Calculated properties

compound & symmetry & system & functional & remark & lowest principal value of the force dipole tensor at defect charge q = +1, Fermi level at the top of the valence band (positive when it dilates the crystal) [eV] & P_2 (principal elastic dipole components ordered P_1 ≤ P_2 ≤ P_3, positive = expansive), q = +1, E_F = E_VBM [eV] & largest elastic dipole eigenvalue at charge +1, Fermi energy at the valence-band maximum (positive if the lattice expands) [eV] \\
\hline
monoclinic HfO2 & P21/c & interstitial Rh, in its lowest form at each charge & DFT (r2SCAN) & not checked against measurements & 5.8 & 12.0 & 18.5 \\